MS0 run on La8Ir3RhAu3 in R-3m, neutral iridium-site vacancy (V_Ir), 30 atoms per supercell, pure elements as reference (remark: doubtful: it includes the strain energy of another functional's geometry) finished: ΔE_f = 1.18 eV
DFT-HSE06 run on Sr3FeN3 in P6_3/m, neutral lithium interstitial (Li_i), 28 atoms per supercell, pure elements as reference (remark: doubtful: it includes the strain energy of another functional's geometry) finished: ΔE_f = 0.94 eV
PET-OMAD-S (machine-learned potential) run on Cs2ZnF5 in P4/mmm, neutral cesium-site vacancy (V_Cs), 32 atoms per supercell, pure elements as reference finished: ΔE_f = 6.29 eV
PET-OMAD-S (machine-learned potential) run on Ti4WGe3 in C2/c, neutral Ge vacancy (next to 2 Ge and 8 Ti), 32-atom cell, from the pure elements finished: ΔE_f = 2.85 eV
SG4 run on TaVPt14 in P4/mmm, neutral Pt vacancy (site 1 of 5), 32-atom cell, from the pure elements finished: ΔE_f = 1.19 eV
HSE06+D3(BJ) run on Pt5S2Se3Te5 in P3m1, neutral selenium-site vacancy (V_Se) (site 2 of 3), 60 atoms per supercell, pure elements as reference (remark: doubtful: it includes the strain energy of another functional's geometry) finished: ΔE_f = 2.34 eV
MACE-MPA-0 (machine-learned potential) run on ScPt2Zn3 in P6/mmm, neutral scandium-on-zinc antisite defect (Sc_Zn), 36 atoms per supercell, pure elements as reference finished: ΔE_f = -0.36 eV
DFT (LDA) run on Cs2Ni3S4 in Fmmm, neutral sulfur-site vacancy (V_S), 36 atoms per supercell, pure elements as reference (remark: doubtful: it includes the strain energy of another functional's geometry) finished: ΔE_f = 2.89 eV
DFT-PBEsol run on Al3N2P in Cm, neutral aluminum-site vacancy (V_Al) (site 2 of 6), 36 atoms per supercell, pure elements as reference finished: ΔE_f = 4.18 eV
DFT (LDA) run on Mg2SnSiN4 in P2_1, neutral nitrogen-site vacancy (V_N) (site 1 of 4), 32 atoms per supercell, pure elements as reference (remark: doubtful: it includes the strain energy of another functional's geometry) finished: ΔE_f = 2.84 eV
DFT-r2SCAN run on Y3Cu2Ga7 in R-3m, neutral B interstitial, 48-atom cell, from the pure elements finished: ΔE_f = 2.16 eV
DFT-PBEsol run on ScCoBN in P4/nmm, neutral nitrogen-site vacancy (V_N), 32 atoms per supercell, pure elements as reference finished: ΔE_f = 3.20 eV